## Ta$_2$MoGe$_2$Si$_4$ in C2, no. 5, pressurized to 6 GPa
N12 results
volume: 14.0 Å³/atom

## C$_3$H$_{12}$GaN in R3m, no. 160, pressurized to 8 GPa
DD-r²SCANH results
calculated band gap: 8.13 eV

## A15 Cr$_3$Ru
SCAN results
volume: 11.8 Å³/atom

## Ba$_2$CaCu$_2$Tl$_2$O$_8$ in I4/mmm, no. 139, uniaxial strain ε = +2.4% along [100]
PET-MAD-S 1.6 (machine-learned potential) results
total energy per atom referenced to zero strain: 3.297 meV atom⁻¹
σ$_{uniaxial}$ (tensile > 0): 2.922 GPa

## NiAs-type AuSn, uniaxial strain ε = +1.5% along [0001]
HSE06 results
density of electronic states g(E) within roughly 0.2 eV on either side of the Fermi level: 0.299 states/eV per atom
average v$_F$: 12.95 10⁵ m/s

## Be$_3$Zn$_3$S$_4$Te$_2$ in P3m1, no. 156
PET-OMat-S (machine-learned potential) results
min. optical phonon freq. at Γ (imag. as negative): 36.37 cm⁻¹

## Nb3WCN2 in Imm2
r²SCAN results
remark: doubtful: two programs disagree under PBEsol
imaginary refractive index (589 nm): 3.679

## In$_5$N$_3$As$_2$ in I4/mmm, no. 139
rSCAN results
density of electronic states g(E) within roughly 0.2 eV on either side of the Fermi level: 0.388 states/eV per atom

## InMnGaCl$_6$ in P312, no. 149, AFM, alternating (10$\bar{1}$1) planes
r²SCANh results
maximum local spin moment: 4.535 μB

## Cu3Ga in Pm-3m
r²SCAN results
density of electronic states g(E) within roughly 0.2 eV on either side of the Fermi level: 0.277 states/eV per atom
average v$_F$: 11.32 10⁵ m/s
Hill shear modulus: 48.02 GPa
modulus of elasticity (Hill average): 130.1 GPa
elastic stiffness constant C$_{11}$: 176.6 GPa
elastic stiffness constant C$_{12}$: 134.7 GPa

## HgZn2Te3 in Imm2
PBEsol results
bulk modulus K: 48 GPa

## Cu$_2$In$_2$SnSb in R3m, no. 160, keeping the Au$_2$In$_2$SnSb lattice
PBEsol results
elastic stiffness constant C$_{44}$: 14.54 GPa
Poisson's ratio from the Hill-averaged bulk and shear moduli: 0.322
polycrystalline longitudinal sound velocity: 2.781 km/s
isotropic aggregate V$_S$: 1.426 km/s
θ$_D$ from the mean sound velocity: 164.2 K

## Ba$_6$SnO$_8$ in Fm$\bar{3}$m, no. 225, biaxially strained by +3% in the (001) plane, cell otherwise fixed
HSE06 results
average distance from each atom to its closest neighbor: 2.463 angstrom
shortest Sn nearest-neighbour distance: 2.157 angstrom
longest Sn bond length in the first coordination shell: 2.183 angstrom

## LaCoPtSi$_2$ in P4/nmm, no. 129
HSE06 results
density of electronic states g(E) within roughly 0.2 eV on either side of the Fermi level: 0.398 states/eV per atom
spin polarisation of the electronic states near the Fermi level: -5.59 %
maximum local spin moment: 1.055 μB

## C$_4$H$_{10}$S in P1, no. 1
r²SCAN+D3(BJ) results
volume: 8.8 Å³/atom

## magnesium orthosilicate (Mg$_2$SiO$_4$) in P$\bar{3}$m1, no. 164, uniaxial strain ε = -1.5% along [1$\bar{1}$00]
rigid-ion Morse (force field) results
total energy per atom referenced to zero strain: 0.845 meV atom⁻¹
σ$_{uniaxial}$ (tensile > 0): -1.732 GPa

## Ag$_6$BiSbS$_4$Se$_4$ in P1, no. 1
PBEsol results
volume: 25.2 Å³/atom

## GeZrF$_6$ in Cmme, no. 67
PBEsol results
median optical excitation energy: 8.688 eV

## C$_6$H$_4$N$_2$Se in P2$_1$/c, no. 14
HSE06+D3(BJ) results
calculated lowest direct bandgap: 4.377 eV

## CaMgMn$_4$O$_{10}$ in Amm2, no. 38
r²SCAN results
remark: not the ground state
maximum local spin moment: 2.369 μB

## GaGe in F$\bar{4}$3m, no. 216
r²SCAN results
volume: 23.3 Å³/atom

## Pd$_2$Bi in Cmc2$_1$, no. 36
SOGGA results
formation energy per atom: -0.24 eV/atom

## RhCo3 in Imm2
LDA results
total magnetic moment per atom: 1.27 μ_B/atom

## CsCdAs3O6 in R3
HSE06@PBE results
calculated band gap: 3.77 eV